First-principles data

| Formula | Symmetry | System | Theory | Remark | Result |
|---|---|---|---|---|---|
| monoclinic barium pernitride | C2/c | - | r2SCAN+SOC | - | density of states within about 0.2 eV of the Fermi energy 0.474 states/eV per atom |
| LaPd4Zn | Cmmm | -1.5% biaxial strain in the (100) plane | HSE06 | - | density of states within about 0.2 eV of the Fermi energy 0.271 states/eV per atom; E(ε) − E(0) 5.144 meV per atom; average in-plane stress (tensile positive) -3.115 GPa |
| cubic ZrPtNi4 | F-43m | external pressure of 7.5 GPa | N12 | - | density of states within about 0.2 eV of the Fermi energy 0.958 states/eV per atom |
| rhombohedral In3Al2N3As2 | R3m | external pressure of 1.5 GPa | r2SCAN+SOC | - | density of states within about 0.2 eV of the Fermi energy 0.113 states/eV per atom |
| monoclinic Na2Te5 | C2/m | - | WC | - | density of states within about 0.2 eV of the Fermi energy 0.099 states/eV per atom |
| Sc2HfNbGe2 | P-4m2 | - | r2SCAN | - | density of states within about 0.2 eV of the Fermi energy 0.695 states/eV per atom |
| D019 MoIr3 | - | (0001) biaxial strain, ε = +1.5% | r2SCAN | - | density of states within about 0.2 eV of the Fermi energy 0.597 states/eV per atom; E(ε) − E(0) 13.39 meV per atom; average in-plane stress (tensile positive) 9.803 GPa |
| Ir2RhAl3 | Cmmm | -1% biaxial strain in the (001) plane | SCAN+rVV10 | doubtful: the average over energy may be far from the value at the Fermi level itself, and can even change the other way | density of states within about 0.2 eV of the Fermi energy 0.240 states/eV per atom |